crystal; symmetry; case; method; total net spin on calcium atoms [electrons]; total net spin on gallium atoms [electrons]; total net spin on lithium atoms [electrons]; total net spin on nitrogen atoms [electrons]
wurtzite gallium mononitride; No. 186; Li–Ca complex (Li_Ga–Ca_Ga), charge -2, spin 1/2, about Cs symmetry; DD-PBE0 on HSE06 geometries; 0.04; -0.01; 0.00; 0.96